DFT results

r2SCAN meta-GGA run on Sc4Ni3Cu in P4/mmm finished: first-neighbor distance r(Sc–Ni) = 2.72 Å, first-neighbor distance r(Sc–Cu) = 2.79 Å
r2SCAN+rVV10 shifted to the HSE06 gap run on C17H12FNO3 in P2_1, monoclinic finished: photon energy hν at the 1 per micron onset of direct absorption = 3.71 eV, calculated energy difference ΔE (absorption onset minus band gap) = 0.07 eV, photon energy hν at the 10 per micron onset of direct absorption = 3.73 eV, absorption coefficient at 589 nm from direct transitions = 0.00 per μm, ideal solar cell efficiency for a 0.5 μm thick absorber with direct absorption only = 0.5 %